Calculated properties

Ag2FeCuP2O8 [P-4] by PBEsol -> magnetic moment 0.36 μB per atom
Zr3IrCo2 [P-3m1] by GAM -> magnetic moment 0.45 μB per atom
matlockite-type gadolinium oxychloride by GAM -> magnetic moment 2.33 μB per atom
MnBiNO [P4/nmm], at 12 GPa by PBEsol -> magnetic moment 0.14 μB per atom
Fe3CoPtNi7 [Pmmm] by HSE12s -> magnetic moment 1.54 μB per atom
SrRhAg2F8 [I-4m2], at 8 GPa by PBEsol -> magnetic moment 0.08 μB per atom
Ag2CoSiTe4 [I-42m], +2.4% biaxial strain in the (001) plane, other dimensions held by PBEsol -> magnetic moment 0.28 μB per atom
MnMg₇O₈ [No. 123], ε = +1% along [110], all other strain components zero by PBEsol -> magnetic moment 0.31 μB per atom
Co₂PtSc [No. 123] by r2SCAN -> magnetic moment 0.70 μB per atom
FeNb₂Ta₃ [No. 65], ↑↓↑↓ spin stacking of (001) planes by PBEsol -> magnetic moment 0.03 μB per atom
Mn₂LaBaS₅ [No. 123], biaxial ε_∥ = +1.5%, (001) plane by HSE06 -> magnetic moment 1.00 μB per atom
MnSn2 [I4/mcm] by LAK -> magnetic moment 1.14 μB per atom
CoIr₅ [No. 38], +−+− spin arrangement by BLYP -> magnetic moment 0.00 μB per atom
CrMo₅N₆ [No. 12] by HSE06 -> magnetic moment 0.34 μB per atom
Fe₂Mn [No. 69], biaxial ε_∥ = -0.8%, (001) plane by r2SCAN -> magnetic moment 1.79 μB per atom
NiK₄O₄ [No. 12], lattice fixed to that of Rb₄NiO₄ by PBEsol -> magnetic moment 0.22 μB per atom
Pd5Ni4 [Immm], -2% uniaxial strain along [100] by PBEsol -> magnetic moment 0.50 μB per atom
Ho₂CN₂O₂ [No. 164], at 10 GPa by CAM-B3LYP -> magnetic moment 1.14 μB per atom
VKHFBr₂ [No. 47] by TASK -> magnetic moment 0.33 μB per atom
CoMn₂S₂O₄ [No. 8], uniaxially strained by -0.8% along [010] by LDA -> magnetic moment 0.58 μB per atom
Pd₂PtMn [No. 123] by r2SCAN -> magnetic moment 1.23 μB per atom
GaZnMn₄C₂ [No. 187] by BEEF-vdW -> magnetic moment 1.04 μB per atom
LaMnO3 [R-3] by r2SCAN (remark: not the ground state) -> magnetic moment 0.20 μB per atom
Co5Ni3Pt2 [Amm2] by PBEsol -> magnetic moment 1.13 μB per atom